Relaxed structures from a DFT study of these cases:
- bis(ethylcyclopentadienyl)ruthenium adsorbed on a full inhibitor layer of 1-octanethiol (bound by OctSH → C8H17S* + ½ H2; 5.7 per nm²) on bare Ru(0001)
- the reaction [C8H17S]* + Ru(EtCp)2 → EtCp* + [C8H17S]Ru(EtCp) (Ru(EtCp)2 = bis(ethylcyclopentadienyl)ruthenium) at a full inhibitor layer of 1-octanethiol (bound by OctSH → C8H17S* + ½ H2; 5.7 per nm²) on bare Ru(0001)
- the reaction Ru(EtCp)2 → C14H17Ru* + H* (by C-H scission; Ru(EtCp)2 = bis(ethylcyclopentadienyl)ruthenium) at a full inhibitor layer of 1-octanethiol (bound by OctSH → C8H17S* + ½ H2; 5.7 per nm²) on bare Ru(0001)
- bis(ethylcyclopentadienyl)ruthenium adsorbed on a full inhibitor layer of 1-octanethiol (bound by OctSH → C8H17S* + ½ H2; 5.7 per nm²), less one molecule per cell, on bare Ru(0001)
- the reaction Ru(EtCp)2 → C14H17Ru* + H* (by C-H scission; Ru(EtCp)2 = bis(ethylcyclopentadienyl)ruthenium) at a full inhibitor layer of 1-octanethiol (bound by OctSH → C8H17S* + ½ H2; 5.7 per nm²), less one molecule per cell, on bare Ru(0001)
- the reaction [C8H17S]* + Ru(EtCp)2 → EtCp* + [C8H17S]Ru(EtCp) (Ru(EtCp)2 = bis(ethylcyclopentadienyl)ruthenium) at a full inhibitor layer of 1-octanethiol (bound by OctSH → C8H17S* + ½ H2; 5.7 per nm²), less one molecule per cell, on bare Ru(0001)

They can include metastable forms and reference structures, such as a clean host or a free molecule. Learned potentials proposed many of the starting structures, and made any amorphous part.

A slab (C78H154Ru101S8), relaxed in r2SCAN+rVV10 with the first 50 atoms held:
341
Lattice="13.485 0 0 -6.7425 11.6784 0 0 0 37.5" pbc="T T F"
Ru 0 1.557 6
Ru 2.697 1.557 6
Ru 5.394 1.557 6
Ru 8.091 1.557 6
Ru 10.788 1.557 6
Ru -1.349 3.893 6
Ru 1.348 3.893 6
Ru 4.045 3.893 6
Ru 6.742 3.893 6
Ru 9.439 3.893 6
Ru -2.697 6.229 6
Ru 0 6.229 6
Ru 2.697 6.229 6
Ru 5.394 6.229 6
Ru 8.091 6.229 6
Ru -4.046 8.564 6
Ru -1.349 8.564 6
Ru 1.348 8.564 6
Ru 4.045 8.564 6
Ru 6.742 8.564 6
Ru -5.394 10.9 6
Ru -2.697 10.9 6
Ru 0 10.9 6
Ru 2.697 10.9 6
Ru 5.394 10.9 6
Ru 1.348 0.779 8.126
Ru 4.045 0.779 8.126
Ru 6.742 0.779 8.126
Ru 9.439 0.779 8.126
Ru 12.136 0.779 8.126
Ru 0 3.114 8.126
Ru 2.697 3.114 8.126
Ru 5.394 3.114 8.126
Ru 8.091 3.114 8.126
Ru 10.788 3.114 8.126
Ru -1.349 5.45 8.126
Ru 1.348 5.45 8.126
Ru 4.045 5.45 8.126
Ru 6.742 5.45 8.126
Ru 9.439 5.45 8.126
Ru -2.697 7.786 8.126
Ru 0 7.786 8.126
Ru 2.697 7.786 8.126
Ru 5.394 7.786 8.126
Ru 8.091 7.786 8.126
Ru -4.046 10.121 8.126
Ru -1.349 10.121 8.126
Ru 1.348 10.121 8.126
Ru 4.045 10.121 8.126
Ru 6.742 10.121 8.126
Ru 0.003 1.546 10.25
Ru 5.394 1.55 10.249
Ru 2.703 1.562 10.223
Ru 8.092 1.559 10.234
Ru -1.358 3.902 10.239
Ru 1.355 3.904 10.243
Ru 4.046 3.904 10.224
Ru 9.441 3.886 10.223
Ru -2.687 6.229 10.239
Ru 0.006 6.236 10.224
Ru 2.692 6.241 10.247
Ru 8.097 6.231 10.238
Ru 4.044 8.565 10.235
Ru -0.012 10.9 10.233
Ru 5.398 10.897 10.222
Ru 10.791 1.555 10.255
Ru 6.76 3.894 10.255
Ru 5.397 6.236 10.254
Ru 1.34 8.547 10.28
Ru -4.052 8.58 10.268
Ru -1.34 8.556 10.289
Ru 6.756 8.556 10.251
Ru -5.394 10.891 10.263
Ru -2.72 10.897 10.257
Ru 2.7 10.906 10.251
Ru 1.365 0.824 12.34
Ru 4.078 0.768 12.314
Ru 6.756 0.8 12.294
Ru 9.448 0.76 12.324
Ru 12.128 0.776 12.32
Ru 0.002 3.118 12.284
Ru 2.705 3.125 12.277
Ru 5.383 3.116 12.289
Ru 8.118 3.117 12.317
Ru 10.827 3.119 12.31
Ru -1.349 5.447 12.302
Ru 1.412 5.431 12.314
Ru 4.073 5.418 12.3
Ru 9.457 5.444 12.28
Ru 6.724 5.463 12.322
Ru -2.714 7.778 12.313
Ru 2.737 7.789 12.34
Ru 5.423 7.806 12.331
Ru -1.338 10.133 12.312
Ru 1.354 10.144 12.299
Ru 4.063 10.13 12.295
Ru 6.7 10.106 12.291
Ru 8.105 7.73 12.356
Ru -4.046 10.092 12.448
Ru -0.007 7.818 12.583
H -5.484 10.967 13.198
S 2.719 1.689 14.046
S 0.024 6.002 14.018
S 8.004 1.582 14.072
S 12.081 2.262 14.095
S 5.408 4.729 14.113
S 4.026 8.673 14.092
S -0.076 9.541 14.135
S 9.295 6.752 14.172
C -4.115 10.041 14.638
H 7.21 9.689 14.785
H -3.621 9.11 14.901
H -3.472 10.871 14.943
H 8.225 4.856 15.2
C -5.462 10.128 15.387
H 3.048 10.437 15.373
H -5.742 11.179 15.527
H 6.452 0.563 15.586
H 6.399 2.334 15.65
H 2.929 3.429 15.639
H 3.761 5.619 15.628
C 8.653 5.768 15.622
H 5.256 6.564 15.604
C 3.804 9.692 15.637
H 10.825 0.991 15.675
C 7.063 1.465 15.669
C 11.274 1.984 15.729
C 2.49 2.432 15.722
C 4.851 5.552 15.677
H -1.682 8.66 15.669
C -1.003 9.514 15.737
H -1.619 10.415 15.701
H 1.406 2.538 15.826
H 10.47 2.72 15.775
H -1.032 5.02 15.849
C -0.389 5.9 15.802
H 4.764 10.201 15.777
H -1.013 6.774 16.001
H 7.862 6.384 16.05
H 10.479 4.808 16.215
C 9.743 5.495 16.644
H 1.504 6.548 16.639
H 4.182 1.527 16.694
H 1.242 4.811 16.685
H 2.425 8.422 16.656
C 8.051 9.355 16.678
H 8.651 2.294 16.825
H -0.749 3.094 16.849
C 0.743 5.778 16.806
H 6.029 8.437 16.783
C 3.403 8.872 16.843
H 8.59 0.549 16.872
H 2.673 0.644 16.927
H -0.487 1.352 16.864
C 7.962 1.448 16.884
C 3.105 1.651 16.867
C 12.221 2.126 16.902
H 4.968 3.797 16.913
C 5.336 4.829 16.914
H 6.429 4.764 16.896
H -3.213 6.43 16.854
H 4.095 8.037 16.98
H 0.45 8.576 17.02
C -0.147 9.492 16.983
H 0.561 10.327 16.959
C 7.028 8.499 17.184
H -3.331 9.606 17.296
C -4.268 9.105 17.452
H 8.92 3.885 17.84
C 9.171 4.943 17.955
H 2.566 10.456 18.048
H 10.565 2.678 18.139
H 3.176 3.439 18.072
H 8.221 5.438 18.138
H 5.172 6.597 18.123
C 3.371 9.714 18.115
H -1.68 10.467 18.136
H 6.443 0.703 18.221
C 7.169 1.526 18.185
C 11.445 2.035 18.211
C 2.859 2.396 18.177
H 6.577 2.449 18.18
H -0.747 5.247 18.249
H 3.788 5.544 18.236
C 4.884 5.543 18.184
C 0.132 5.899 18.203
C 7.584 7.672 18.213
H -1.701 8.718 18.246
C -1.031 9.585 18.223
H 4.312 10.274 18.179
H 11.043 1.02 18.321
H 1.774 2.448 18.345
H -0.26 6.916 18.328
C -4.531 8.05 18.377
H 7.064 6.917 18.776
Ru 7.705 9.652 18.947
H -2.837 6.05 19.085
H -3.835 7.642 19.09
C 10.059 5.134 19.189
H 1.252 0.818 19.331
H 4.625 1.914 19.312
H 10.795 4.336 19.257
H 1.327 4.513 19.341
H 1.971 6.143 19.316
H 2.346 8.213 19.271
H 8.643 0.582 19.449
H 3.374 0.706 19.406
C 8.038 1.497 19.437
C 3.541 1.788 19.398
H -0.285 1.881 19.435
H 8.756 2.323 19.399
C -1.231 2.416 19.441
H -0.956 3.475 19.391
H 6.544 4.818 19.352
C 1.039 5.569 19.381
C 3.208 8.883 19.381
H 5.493 11.505 19.408
C 5.458 4.935 19.455
H 4.082 8.23 19.483
C -0.288 9.662 19.542
H 0.368 10.539 19.539
H 5.067 3.921 19.58
H 0.366 8.791 19.653
C 6.356 11.084 19.888
C -5.807 11.617 19.857
H 8.505 5.974 20.424
C 9.267 5.187 20.493
H 8.711 4.248 20.618
H 5.625 6.741 20.614
C 3.044 9.716 20.648
H 2.1 10.267 20.609
C -4.964 10.746 20.612
H -1.846 10.653 20.628
H 11.101 1.125 20.724
C 7.229 1.599 20.724
C 11.527 2.135 20.749
H 1.949 2.343 20.735
C 3.044 2.414 20.699
H 6.649 2.53 20.708
H 3.264 3.489 20.689
H -0.612 5.334 20.735
C 5.154 5.751 20.704
C 0.35 5.861 20.71
H -1.955 8.903 20.668
C -1.244 9.74 20.724
C 6.385 9.887 20.662
H 3.827 10.48 20.688
H 6.49 0.788 20.755
H 10.666 2.805 20.84
H 4.074 5.939 20.76
H 0.099 6.929 20.758
H -3.904 10.846 20.775
H 5.555 9.234 20.874
C 7.724 9.668 21.109
H -2.878 6.419 21.649
C 10.122 5.436 21.731
H -2.545 4.708 21.77
H 7.575 7.683 21.826
H -4.273 8.318 21.804
H -0.253 1.537 21.907
H 1.364 4.402 21.923
H 6.693 4.876 21.93
C 1.158 5.478 21.941
H 2.138 5.971 21.912
H 3.969 8.249 21.935
C 3.081 8.894 21.93
H 8.679 0.643 22.002
H 3.397 0.721 21.977
C 8.077 1.56 21.989
C 3.611 1.794 21.969
H 4.702 1.887 21.978
C -1.075 2.261 21.982
H 8.8 2.383 21.969
H -0.606 3.253 22.005
C 5.617 5.08 21.989
H 2.222 8.212 21.952
C 8.172 8.579 22.023
H 5.13 4.102 22.077
C -0.56 9.732 22.081
H 0.133 10.579 22.146
H 0.059 8.831 22.173
C 9.331 5.363 23.031
H 8.489 6.061 22.981
H 8.883 4.365 23.118
H 11.135 1.06 23.221
H 1.937 2.366 23.182
C 3.032 2.411 23.236
H 6.665 2.578 23.246
C 0.449 5.835 23.242
C 5.32 5.897 23.24
H 0.234 6.911 23.25
H 5.829 6.867 23.17
H -2.247 8.954 23.16
C -1.541 9.79 23.244
C 3.083 9.755 23.187
H 2.207 10.412 23.171
H 3.96 10.414 23.161
H -2.143 10.703 23.159
H 6.518 0.836 23.279
C 7.251 1.652 23.266
C 11.643 2.03 23.276
H 3.287 3.477 23.271
H -0.528 5.34 23.26
H 4.248 6.123 23.268
H 10.846 2.777 23.357
C 8.035 8.983 23.492
H 6.999 9.237 23.728
H -4.835 9.86 23.709
H -2.852 6.646 24.2
H 8.349 8.175 24.158
C 10.165 5.659 24.269
H -2.518 4.926 24.391
H 3.2 0.673 24.519
H -0.177 1.321 24.469
C 8.088 1.608 24.537
C 3.506 1.722 24.508
C -0.961 2.082 24.515
H 1.411 4.384 24.537
H 6.797 4.963 24.529
C 5.728 5.193 24.527
C 1.239 5.461 24.489
H 2.218 5.946 24.495
H 2.198 8.303 24.527
H 3.961 8.296 24.532
C 3.082 8.943 24.473
H 8.689 0.695 24.583
H 4.596 1.746 24.589
H 8.779 2.454 24.584
H -0.47 3.054 24.606
H 5.189 4.249 24.643
C -0.857 9.75 24.604
H -0.304 8.816 24.735
H -0.142 10.57 24.709
H 9.558 5.639 25.176
H 7.461 1.642 25.431
H 11.948 1.914 25.428
H 3.094 2.198 25.401
H 0.715 5.757 25.4
H 5.516 5.806 25.406
H 3.079 9.586 25.356
H -1.577 9.828 25.421

A slab (C78H154Ru101S8), relaxed in r2SCAN+rVV10 with the first 50 atoms held:
341
Lattice="13.485 0 0 -6.7425 11.6784 0 0 0 37.5" pbc="T T F"
Ru 0 1.557 6
Ru 2.697 1.557 6
Ru 5.394 1.557 6
Ru 8.091 1.557 6
Ru 10.788 1.557 6
Ru -1.349 3.893 6
Ru 1.348 3.893 6
Ru 4.045 3.893 6
Ru 6.742 3.893 6
Ru 9.439 3.893 6
Ru -2.697 6.229 6
Ru 0 6.229 6
Ru 2.697 6.229 6
Ru 5.394 6.229 6
Ru 8.091 6.229 6
Ru -4.046 8.564 6
Ru -1.349 8.564 6
Ru 1.348 8.564 6
Ru 4.045 8.564 6
Ru 6.742 8.564 6
Ru -5.394 10.9 6
Ru -2.697 10.9 6
Ru 0 10.9 6
Ru 2.697 10.9 6
Ru 5.394 10.9 6
Ru 1.348 0.779 8.126
Ru 4.045 0.779 8.126
Ru 6.742 0.779 8.126
Ru 9.439 0.779 8.126
Ru 12.136 0.779 8.126
Ru 0 3.114 8.126
Ru 2.697 3.114 8.126
Ru 5.394 3.114 8.126
Ru 8.091 3.114 8.126
Ru 10.788 3.114 8.126
Ru -1.349 5.45 8.126
Ru 1.348 5.45 8.126
Ru 4.045 5.45 8.126
Ru 6.742 5.45 8.126
Ru 9.439 5.45 8.126
Ru -2.697 7.786 8.126
Ru 0 7.786 8.126
Ru 2.697 7.786 8.126
Ru 5.394 7.786 8.126
Ru 8.091 7.786 8.126
Ru -4.046 10.121 8.126
Ru -1.349 10.121 8.126
Ru 1.348 10.121 8.126
Ru 4.045 10.121 8.126
Ru 6.742 10.121 8.126
Ru 2.702 1.563 10.217
Ru 5.394 1.552 10.25
Ru 8.09 1.557 10.225
Ru 10.787 1.563 10.247
Ru 1.347 3.892 10.239
Ru 4.04 3.902 10.23
Ru 9.44 3.884 10.217
Ru -2.68 6.22 10.247
Ru 0.005 6.232 10.235
Ru 2.69 6.232 10.247
Ru 8.095 6.229 10.231
Ru 4.043 8.565 10.239
Ru 6.747 8.559 10.245
Ru -2.72 10.899 10.245
Ru -0.009 10.901 10.228
Ru 5.4 10.899 10.245
Ru 0.005 1.554 10.267
Ru -1.351 3.887 10.258
Ru 6.759 3.896 10.253
Ru 5.398 6.237 10.259
Ru 1.343 8.546 10.276
Ru -4.049 8.577 10.258
Ru -1.343 8.562 10.272
Ru -5.385 10.893 10.268
Ru 2.704 10.903 10.252
Ru 12.114 0.74 12.289
Ru 4.075 0.77 12.31
Ru 6.75 0.795 12.296
Ru 9.469 0.762 12.318
Ru -0.043 3.087 12.336
Ru 2.686 3.127 12.28
Ru 5.383 3.111 12.286
Ru 8.119 3.122 12.307
Ru 10.824 3.118 12.333
Ru -1.353 5.442 12.317
Ru 1.409 5.423 12.317
Ru 4.071 5.416 12.309
Ru 6.727 5.459 12.325
Ru 9.446 5.451 12.27
Ru 8.098 7.743 12.341
Ru -2.713 7.773 12.312
Ru 2.729 7.776 12.335
Ru 5.411 7.808 12.335
Ru -1.336 10.136 12.294
Ru 1.352 10.143 12.295
Ru 4.051 10.119 12.312
Ru 6.754 10.114 12.294
Ru 1.358 0.781 12.365
Ru -4.07 10.117 12.392
Ru -0.011 7.816 12.54
H -6.711 11.676 13.318
S 8.017 1.603 14.036
S 2.769 1.686 14.04
S 0.078 6.05 14.036
S 5.423 4.763 14.125
S 9.368 6.83 14.116
S 3.982 8.658 14.108
S -0.063 9.556 14.109
S -1.424 2.998 14.345
C -4.187 10.135 14.548
H 12.323 0.59 14.758
H -3.703 9.194 14.808
H 7.134 9.803 14.797
H -3.518 10.939 14.861
C 11.892 1.423 15.32
H 8.583 4.869 15.257
C -5.5 10.248 15.342
H 10.819 1.234 15.411
H 2.843 10.286 15.434
H 3.372 3.436 15.512
H -5.755 11.303 15.481
H 6.576 2.561 15.646
C 8.929 5.836 15.627
H 5.48 6.652 15.563
H -1.608 10.607 15.575
H 6.5 0.792 15.684
C 7.177 1.648 15.676
C 2.752 2.551 15.67
C 5.034 5.664 15.695
H 3.947 5.782 15.721
H 0.888 7.451 15.733
C 3.691 9.634 15.67
C -0.979 9.724 15.712
H 1.717 2.879 15.788
C 0.227 6.586 15.792
H -1.642 8.856 15.75
H 4.585 10.256 15.777
H 8.096 6.384 16.07
H -0.778 6.924 16.058
H -2.604 5.108 16.187
H -0.004 2.157 16.574
H 1.802 5.377 16.627
C 10.074 5.713 16.617
C -5.378 9.499 16.643
H 4.305 1.485 16.701
C 12.565 1.564 16.682
H 8.856 2.453 16.729
H 0.207 4.629 16.717
H 8.74 0.708 16.812
C 8.144 1.629 16.837
C 3.244 1.73 16.845
C 0.741 5.582 16.808
H -3.006 6.713 16.811
H 2.55 8.187 16.786
H 6.177 8.416 16.807
H 2.702 0.778 16.91
H 5.188 3.921 16.944
H 6.653 4.879 16.868
C 5.562 4.951 16.921
C 3.451 8.798 16.909
C -0.103 9.847 16.94
H 0.483 10.769 16.888
H 12.892 0.575 17.032
H 4.269 8.088 17.047
H 0.617 9.028 16.98
C 7.178 8.561 17.183
H -3.284 9.933 17.206
H 11.164 3.066 17.297
C -4.172 9.357 17.388
C 11.663 2.198 17.737
H 9.421 4.043 17.836
C 9.554 5.123 17.934
H 10.869 1.484 17.987
H 3.41 3.542 18.016
C 3.051 2.514 18.142
H 8.552 5.519 18.101
H 5.462 6.723 18.133
H 2.441 10.304 18.083
H 6.625 0.955 18.202
C 7.394 1.738 18.16
H 6.852 2.69 18.181
C 5.149 5.678 18.195
C 0.522 6.189 18.199
H 0.823 7.244 18.172
C 7.828 7.798 18.206
H -1.569 8.915 18.191
C 3.337 9.677 18.154
C -0.961 9.828 18.199
H 4.195 10.36 18.172
H -1.669 10.667 18.174
H 1.974 2.615 18.326
H 4.054 5.707 18.257
C -4.322 8.295 18.329
H -0.556 6.201 18.394
H 7.39 7.009 18.792
H -0.737 3.642 18.921
Ru 7.8 9.803 18.9
H -0.138 2.029 19.046
C -1.061 2.601 19.005
H -3.582 7.966 19.038
H -2.611 6.4 19.075
C -3.088 5.421 19.175
H 1.326 0.974 19.259
H 4.816 1.994 19.259
H 9.044 2.427 19.346
H -2.264 4.714 19.252
H 2.312 5.718 19.312
H 5.561 11.632 19.293
H 8.833 0.693 19.381
H 3.538 0.811 19.361
C 8.282 1.643 19.39
C 3.73 1.889 19.356
H 1.113 4.446 19.351
H 6.799 4.929 19.364
C 1.233 5.533 19.379
H 2.526 8.122 19.417
C 5.714 5.062 19.466
H 4.257 8.323 19.531
C 3.317 8.882 19.454
H 0.53 9.059 19.539
C -0.19 9.883 19.503
H 0.397 10.807 19.547
H 5.306 4.054 19.595
C 0.999 0.097 19.783
C 6.423 11.228 19.796
H 11.232 1.393 20.331
C 11.686 2.39 20.323
H 10.846 3.085 20.409
H 8.782 6.15 20.399
H 9.058 4.429 20.542
C 9.576 5.394 20.461
H 3.452 3.593 20.645
H 5.902 6.874 20.61
H -1.716 8.884 20.638
C 6.453 10.04 20.588
H -1.836 10.634 20.646
C -4.908 10.925 20.568
H 6.72 0.999 20.726
C 7.499 1.773 20.69
H 2.173 2.409 20.741
C 3.262 2.511 20.668
H 6.965 2.731 20.691
C 5.419 5.891 20.708
C 0.7 6.069 20.703
H 0.739 7.166 20.692
C 3.133 9.748 20.696
C -1.119 9.806 20.705
H 2.147 10.222 20.673
H 3.855 10.573 20.677
H -0.364 5.815 20.78
H 4.342 6.096 20.758
H 5.628 9.381 20.793
H -3.854 11.047 20.752
C 7.788 9.841 21.062
H -0.052 1.841 21.447
C -0.902 2.527 21.547
H -0.478 3.538 21.585
C -3.094 5.634 21.726
H -2.632 6.63 21.682
H -2.262 4.922 21.765
H 7.696 7.848 21.78
H -4.177 8.542 21.776
H 8.914 0.731 21.938
H 3.754 0.829 21.922
C 8.367 1.683 21.937
C 3.894 1.916 21.919
H 4.977 2.078 21.905
H 9.135 2.463 21.896
H 1.453 4.465 21.932
H 6.94 5.004 21.945
C 1.429 5.56 21.94
H 2.478 5.881 21.909
C 5.867 5.223 21.999
H 4.237 8.436 22.008
C 8.256 8.765 21.984
C 3.284 8.98 22.002
H 5.366 4.252 22.091
H 2.508 8.206 22.064
H 0.334 9.055 22.103
C -0.415 9.854 22.051
H 0.142 10.795 22.137
H 11.371 1.249 22.771
C 11.857 2.228 22.852
H 11.046 2.952 22.99
H 9.106 4.516 23.032
C 9.57 5.509 23.004
H 8.741 6.224 22.973
H -1.91 8.77 23.145
C 7.577 1.822 23.232
H 2.215 2.376 23.17
C 3.305 2.488 23.202
H 7.032 2.773 23.218
H 3.493 3.567 23.237
C 0.788 6.04 23.236
C 5.578 6.05 23.245
H 6.103 7.01 23.176
H 0.722 7.135 23.221
C -1.374 9.724 23.227
C 3.214 9.872 23.234
H 2.255 10.404 23.238
H -2.139 10.508 23.152
H 3.99 10.643 23.157
H 6.81 1.04 23.27
H -0.248 5.683 23.273
H 4.51 6.296 23.268
C 8.092 9.161 23.453
H 7.045 9.378 23.68
H -4.812 10.058 23.676
H 0.068 1.49 23.979
C -0.714 2.248 24.067
H 8.428 8.363 24.12
H -0.223 3.219 24.171
C -3.098 5.727 24.27
H -2.625 6.713 24.269
H -2.302 4.982 24.358
H 3.629 0.756 24.466
H 9.003 0.81 24.519
C 8.446 1.75 24.481
C 3.849 1.827 24.461
H 4.934 1.937 24.528
H 9.177 2.562 24.5
H 1.578 4.501 24.548
H 7.032 5.096 24.543
C 5.967 5.342 24.536
C 1.534 5.591 24.485
H 2.564 5.956 24.48
C 3.376 9.105 24.538
H 2.595 8.348 24.645
H 4.34 8.59 24.573
C -0.677 9.811 24.577
H 5.412 4.407 24.65
H 0.074 9.023 24.68
H -0.164 10.77 24.693
H 12.22 2.054 24.99
H 9.766 5.656 25.166
H 7.846 1.822 25.391
H 3.413 2.26 25.364
H 1.054 5.959 25.394
H 5.76 5.96 25.412
H -1.383 9.709 25.403
H 3.318 9.766 25.405
